According to a mean-field microkinetic model on RPBE//rev-vdW-DF2 (worse than guessing on published processes), thermal ALD of MoSi2 on Si-terminated hexagonal MoSi2(10-11) from MoF6, then SiH3CH3 (doses: 10 Pa for 2 s then 100 Pa for 10 s, with 5 s purges) (remark: this model missed its lab check; some by-products' volatility is assumed; saturation is unsure, as dense layers rebuild the surface; no growth of MoSi2; that may be false, as this functional puts deposition too far uphill) has a net per-cycle Mo growth at 400 °C of 0.00 atoms/nm² and a net per-cycle Si growth at 400 °C of 0.00 atoms/nm². According to r²SCAN, a dangling bond of N3≡Ga• type near the GaN(11̄00)/SiO₂ interface (0.7 Å into the GaN from interface 2, total charge 0, reaction: Ga• + HF → Ga-F + H) (remark: one path at one site in one model; an end point may not be fully relaxed; more than one step, with one saddle converged; not checked against measurements) has an ETS − EIS of 1.40 eV and a reverse barrier of 0.62 eV.